At the SCAN level, TiW2Al6 in C222 shows a density of states within about 0.2 eV of the Fermi energy of 0.760 states/eV per atom.
According to HISS, Fe2MnB2 in P4/mbm, No. 127 has a density of states within about 0.2 eV of the Fermi energy of 0.177 states/eV per atom, a spin polarisation in the vicinity of the Fermi level of 28.36 % and a highest spin moment of any atom of 3.427 μB.
At the SOGGA level, TaV2 in Cmmm, No. 65 (uniaxial ε_[100] = +1.6%, ε⊥ = 0) shows a density of states within about 0.2 eV of the Fermi energy of 1.635 states/eV per atom.
At the DFT-PBEsol level, NiCo4Ge2 in R-3m (-0.75% biaxial strain in the (0001) plane) shows a density of states within about 0.2 eV of the Fermi energy of 1.023 states/eV per atom, a spin polarisation in the vicinity of the Fermi level of -28.85 %, a highest spin moment of any atom of 0.580 μB, a strain energy of 1.838 meV/atom and an average of the two in-plane principal stresses (tension taken as positive) of -3.388 GPa.